ferroelectric orthorhombic HfO<sub>2</sub>, O vacancy (Va<sub>O</sub>) diffusion, ion charge: -2, path: the easiest that leads in all three directions by r²SCAN on a learned potential's paths -> 3D migration barrier 0.90 eV
U<sub>3</sub>TaC<sub>4</sub> (P2/c, monoclinic), C vacancy (Va<sub>C</sub>) diffusion, path: the easiest that leads in all three directions by r²SCAN on a learned potential's paths -> 3D migration barrier 1.93 eV